Formula, Space group, Case, Functional, Theoretical electronic band gap [eV], observed
PdP2, C2/c, "(001) surface, 12.4 Å film", HSE06, 0.0, bulk PdP2 (C2/c): band gap 0.65 eV
Sc3In2N5, I4/mmm, "(110) surface, 9.2 Å film", r2SCAN, 1.0, -
trigonal Al3AsSb2, P3m1, -, LAK, 1.1, -
tetragonal MgTe3, P-42_1m, "(100) face, film thickness 3.9 Å", RPBE, 1.0, -
cotunnite-type ThS2, -, "(001) face, film thickness 12.8 Å", HSE03, 2.2, -
cubic Si3Ge5, P-43m, -, WC, 0.3, -
monoclinic NiCoSi4, C2/m, "(100) face, film thickness 6.2 Å", PBEsol, 0.0, -
Ga2Al2Sb3As, R3m, -, PBE, 0.2, -
tetragonal MoO3, P4/nmm, -, PBEsol, 0.0, MoO3 (Pnma): band gap 2.9 eV
LaSi2TaO8, I-4m2, "(100) surface, 10.3 Å film", HSE06@PBE, 4.9, -
rock-salt KCl, Fm-3m, "(001) face, film thickness 6.2 Å", PBE0@PBE, 7.0, "bulk KCl (NaCl structure, Fm-3m): band gap 8.5 eV (approximate value)"
rhombohedral In5P2AsSb2, R3m, -, WC, 0.0, -